First-principles data

r²SCAN gives AlPt2Sr2 (C2/c, monoclinic) an electronic density of states at the Fermi level N(E_F) of 0.27 per eV per atom.

r²SCAN predicts that NiV3P2 (Pm, monoclinic) has an electronic density of states at the Fermi level N(E_F) of 0.64 per eV per atom.

r²SCAN predicts that PtPd3V2 (Pmm2, orthorhombic) has an electronic density of states at the Fermi level N(E_F) of 0.59 per eV per atom.

r²SCAN gives Zn3Cr2V4C3 (C2/c, monoclinic) an electronic density of states at the Fermi level N(E_F) of 0.33 per eV per atom.

r²SCAN predicts that Cu3IrLa2 (Fmmm, orthorhombic) has an electronic density of states at the Fermi level N(E_F) of 0.57 per eV per atom.

r²SCAN gives Nb2CrPd9 (P4/mmm) an electronic density of states at the Fermi level N(E_F) of 0.28 per eV per atom.

r²SCAN predicts that Al7Cr (Fm-3m, cubic) has an electronic density of states at the Fermi level N(E_F) of 0.39 per eV per atom.

r²SCAN gives V15Cr (Cmmm) an electronic density of states at the Fermi level N(E_F) of 1.47 per eV per atom.